Computed values

LiGa₂ [R-3m]
functional: r2SCAN
width of the hyperbolic range of photon energy: 0.00 eV
chroma C*: 3
lightness L*: 80
redness a*: 2
yellowness b*: -2
least plasma energy over polarisations: 5.14 eV

Hf5MoAl2 [R-3m]
functional: r2SCAN
density: 11.11 g/cm³
energy above competing phases: 141 meV/atom
cohesive energy: 5.73 eV/atom
states at Fermi level: 0.75 per eV per atom